Simulation summary

Crystal; Symmetry; Case; Theory; Remark; Binding energy Eb (positive values indicate an attractive interaction) [eV]
Ru; No. 194; W_Ru-H_i pair, supercell of 96 sites, pair distance 3.57 Å, 2 shared host neighbours, H with 6 neighbouring Ru; RPBE on rescaled r2SCAN geometries; not checked against measurements; 0.017
Mo; No. 229; Si_Mo–Cl_Mo defect pair, 108-site supercell, pair separation 3.01 Å, lattice-site separation 3.15 Å, 4 common host neighbors; PBEsol on rescaled r2SCAN geometries; "the same calculation in r2SCAN missed its lab check on indium's pairs in Cu and Ag; may not be converged with the k-mesh"; -0.010